Computed values

With DFT (PBE), we obtain for Si2CGe (P3m1, no. 156) ((0001)-plane biaxial strain: +3%) (remark: doubtful) an E_strain of 18.45 meV/atom. With DFT-LDA, we obtain for Fe3InO6 (R3, no. 146) ((0001)-plane biaxial strain: +1.5%) a magnetic moment per atom of 0.50 Bohr magnetons per atom. Calculations on Zn2Sn2P3As (C2) (+2% biaxial strain in the (010) plane, other dimensions held) with PBEsol+U yield a harmonic average of the effective mass of holes over crystal directions of 0.120 m_0. Calculations on Ni2FeMnP2 (Pmn2_1, no. 31) with r2SCAN meta-GGA yield a DOS within ~0.4 eV of E_F of 0.651 states/eV per atom, an electron spin polarization in an energy window around E_F of -21.68 % and a maximum local spin moment of 2.936 Bohr magnetons. Calculations on ordered Hf0.25Zr0.75O2 (I-42m, no. 121) ((110)-plane biaxial strain: +0.8%) with DFT (PBE) yield a V/N of 11.6 Å^3/atom. With HSE06 hybrid DFT, we obtain for MnS (Fm-3m) a maximum local spin moment of 4.185 Bohr magnetons. In experiments on MnS (α, Fm-3m), the ordered moment is 5 μB (for Mn, 4.2 K). Calculations on a freestanding sheet of SnSSe with PET-OMat-S (machine-learned potential) (remark: without LO-TO splitting) yield a highest Γ-point phonon frequency of 316 cm^-1. Calculations on AlTaO4 (P-4m2) with GW (G0W0@PBE) yield a computed min. direct gap of 4.548 eV. Calculations on CrZr2CN2 (P-3m1, no. 164) with PET-OMat-S (machine-learned potential) yield a formation energy from the elements of -1.05 eV atom⁻¹. With DFT (PBEsol), we obtain for AgNiPI (R3m) (remark: without LO-TO splitting) a highest Γ-point phonon frequency of 399 cm^-1. With DFT (PBEsol), we obtain for Al3In2Y3N8 (Cm, no. 8) ((001)-plane biaxial strain: -0.8%) (remark: doubtful) a conduction-band effective mass of 0.48 m_0. With PET-OMat-S (machine-learned potential), we obtain for Mo3CrN4 (P-6m2) (P3m1 order with 6% unlike pairs) an aggregate shear-wave velocity V_S of 4.824 km s⁻¹ and an elastic Debye temperature θ_D of 747.4 K. Calculations on Sn3SeO6 (P-1, no. 2) ((001)-plane biaxial strain: +0.8%) with rev-vdW-DF2 yield a conduction-band effective mass of 0.65 m_0. With GFN1-xTB (tight binding), we obtain for GeSi2N4 (P2_1/m, no. 11) (+0.8% strain applied along the [010] axis) a computed min. direct gap of 3.881 eV. With MACE-MPA-0+D3(BJ) (machine-learned potential), we obtain for Ba3SnTi2O9 (Amm2) (remark: without LO-TO splitting) a highest Γ-point phonon frequency of 701 cm^-1. With SevenNet-0 (machine-learned potential), we obtain for Ni2InSb (Pmn21) a V/N of 16.6 Å^3/atom. Calculations on HfMg2SiO6 (R3, no. 146) with DFT (PBEsol) yield a shear modulus (VRH average) of 94.37 GPa, an E_Hill of 237.1 GPa, a C11 of 348.3 GPa, a C12 of 143.9 GPa and a C13 of 74.25 GPa. With r2SCAN meta-GGA, we obtain for SnZrPb2O6 (P4/mmm, no. 123) a formation energy from the elements of -2.20 eV atom⁻¹. Calculations on hcp Ir (under biaxial strain of -3% in the (0001) plane, other dimensions fixed) with SevenNet-0 (machine-learned potential) yield a wavenumber of the lowest-lying optical phonon at the Brillouin zone centre (negative if imaginary) of 65.85 cm^-1. Calculations on Nb6W (Fmmm, no. 69) with PET-OMat-S (machine-learned potential) yield a wavenumber of the lowest-lying optical phonon at the Brillouin zone centre (negative if imaginary) of 29.63 cm^-1. Calculations on Ru2CoNiSi8 (P2/m) (at 1.5 GPa) with DFT (PBE) yield a maximum first-shell bond length around silicon of 2.796 Å and a change in cell volume of -0.915 %. With DFT-LDA, we obtain for VCoSi (F-43m) (+1% biaxial strain in the (001) plane) an E_strain of 3.032 meV/atom and a half-trace of the in-plane stress tensor (compression negative) of 3.855 GPa. With PBE0, we obtain for ScBN2 (P3m1, no. 156) (at 5 gigapascals) a computed min. direct gap of 4.009 eV. With DFT (PBE), we obtain for ordered HfW0.5Mo0.5N2 (C2/m, no. 12) a computed energy gap of 0.00 eV. Calculations on FeTiLa2O6 (Fm-3m, no. 225) with PET-OMat-S (machine-learned potential) yield a B_0 of 151 GPa. Calculations on Na6BiSbO8 (P2) (-4.5% biaxial strain in the (100) plane) with SevenNet-0 (machine-learned potential) yield an E_strain of 23.10 meV/atom and a half-trace of the in-plane stress tensor (compression negative) of -6.713 GPa. With DFT (PBE), we obtain for Cu3Au-type Ni3Pt (at 4 gigapascals) a magnetic moment per atom of 0.59 Bohr magnetons per atom. In experiments on Ni3Pt (Cu3Au type, Pm-3m) at ambient pressure, the saturation moment per atom is 0.415 μB (0 K, ordered state). Calculations on Zr2CSi (Pmmn) (at 1.5 GPa) with r2SCAN meta-GGA yield a DOS within ~0.2 eV of E_F of 0.225 states/eV per atom. With HSE06@PBE, we obtain for a sheet of Ga4N3Cl3 (-2% uniaxial strain along a shortest lattice vector) (remark: doubtful) a valence band maximum below the vacuum level of 7.41 eV. Calculations on VCuBr2F (P2/m) with DFT-LDA yield a V/N of 18.8 Å^3/atom. With DFT (PBE), we obtain for InGa3PSb3 (R3m) (on the lattice of InGa3AsSb3) a mean nearest-neighbour (NN) spacing of 2.596 Å and a ⟨d_NN⟩ (P site, 4-fold coordination) of 2.540 Å. With DFT (PBE), we obtain for PdCoFe2 (P-6m2, no. 187) a formation energy from the elements of 0.10 eV atom⁻¹.